Task: estimate the r2SCAN+U result for trigonal Hf2UBa3O9 in P-3m1.
Answer: calculated minimum vertical gap between the valence and conduction bands 1.42 eV and calculated band gap in the presence of spin-orbit coupling 1.13 eV

Task: estimate the HSE06 result for tetragonal AgYTe2O8 in I-4.
Answer: calculated minimum vertical gap between the valence and conduction bands 2.51 eV, calculated band gap in the presence of spin-orbit coupling 2.02 eV and calculated minimum direct band gap with spin-orbit coupling 2.31 eV

Task: estimate the HSE06 result for hexagonal GaMnY3S7 in P63.
Answer: calculated minimum vertical gap between the valence and conduction bands 2.94 eV

Task: estimate the HSE06 result for monoclinic Sn2CdO2IBr in Cm.
Answer: calculated minimum vertical gap between the valence and conduction bands 2.56 eV, calculated band gap in the presence of spin-orbit coupling 2.26 eV and calculated minimum direct band gap with spin-orbit coupling 2.44 eV

Task: estimate the HSE06 result for SmSI in R-3m (remark: 4f levels left out).
Answer: calculated minimum vertical gap between the valence and conduction bands 3.61 eV, calculated band gap in the presence of spin-orbit coupling 3.18 eV and calculated minimum direct band gap with spin-orbit coupling 3.50 eV

Q: What does HSE06 give for orthorhombic NpBaK2O5 in Immm?
A: The calculated minimum vertical gap between the valence and conduction bands is 4.06 eV.

Q: What does HSE06 give for hexagonal ordered EuI0.5Br1.5 in P63mc?
A: The calculated minimum vertical gap between the valence and conduction bands is 3.25 eV and the calculated band gap in the presence of spin-orbit coupling is 2.89 eV.

Q: What does HSE06 give for C30H22N2O2S4 in P-1?
A: The calculated minimum vertical gap between the valence and conduction bands is 1.21 eV and the calculated band gap in the presence of spin-orbit coupling is 1.19 eV.

Task: estimate the HSE06 result for monoclinic C8H10BrN3O2 in Cc.
Answer: calculated minimum vertical gap between the valence and conduction bands 3.17 eV and calculated band gap in the presence of spin-orbit coupling 3.08 eV

Task: estimate the HSE06 result for Pb2OClF in Cmme.
Answer: calculated minimum vertical gap between the valence and conduction bands 3.64 eV, calculated band gap in the presence of spin-orbit coupling 3.39 eV and calculated minimum direct band gap with spin-orbit coupling 3.47 eV

Task: estimate the HSE06 result for monoclinic SrMnSe2O6 in P21/c.
Answer: calculated minimum vertical gap between the valence and conduction bands 4.89 eV

Q: What does HSE06 give for tetragonal Cu2BiLaO2Te2 in P4mm?
A: The calculated minimum vertical gap between the valence and conduction bands is 0.72 eV, the calculated band gap in the presence of spin-orbit coupling is 0.20 eV and the calculated minimum direct band gap with spin-orbit coupling is 0.28 eV.

Task: estimate the HSE06 result for monoclinic MnMg4Se5 in Cm.
Answer: calculated minimum vertical gap between the valence and conduction bands 3.43 eV

Q: What does HSE06 give for Sr3MoO6 in C2/m?
A: The calculated minimum vertical gap between the valence and conduction bands is 3.80 eV and the calculated band gap in the presence of spin-orbit coupling is 3.59 eV.

Q: What does HSE06 give for La2CoFeO6 in Fm-3m?
A: The calculated minimum vertical gap between the valence and conduction bands is 3.88 eV.

Q: What does HSE06 give for cubic ZnCdK2F6 in Fm-3m?
A: The calculated minimum vertical gap between the valence and conduction bands is 5.60 eV and the calculated band gap in the presence of spin-orbit coupling is 5.60 eV.

Task: estimate the HSE06 result for tetragonal K5NaS4O12Cl2 in P4/mnc.
Answer: calculated minimum vertical gap between the valence and conduction bands 7.12 eV and calculated band gap in the presence of spin-orbit coupling 7.09 eV

Task: estimate the HSE06 result for monoclinic Cr2YNa3S6 in C2/m.
Answer: calculated minimum vertical gap between the valence and conduction bands 2.83 eV

Task: estimate the HSE06 result for monoclinic SmPN3 in C2/c (remark: 4f levels left out).
Answer: calculated minimum vertical gap between the valence and conduction bands 2.43 eV

Q: What does r2SCAN+rVV10 give for trigonal ZrHg3Se2Cl6 in P-3m1?
A: The calculated minimum vertical gap between the valence and conduction bands is 3.28 eV and the calculated band gap in the presence of spin-orbit coupling is 3.11 eV.

Task: estimate the HSE06 result for rhombohedral CdBaAsI in R-3m.
Answer: calculated minimum vertical gap between the valence and conduction bands 1.20 eV, calculated band gap in the presence of spin-orbit coupling 1.09 eV and calculated minimum direct band gap with spin-orbit coupling 1.09 eV

Task: estimate the HSE06 result for rhombohedral NiCs4As2 in R-3m.
Answer: calculated minimum vertical gap between the valence and conduction bands 1.80 eV

Task: estimate the HSE06 result for NiAu2GeO4 in P2/m.
Answer: calculated minimum vertical gap between the valence and conduction bands 1.06 eV

Q: What does HSE06 give for orthorhombic GaCu2GdSr2O7 in Ima2?
A: The calculated minimum vertical gap between the valence and conduction bands is 3.39 eV.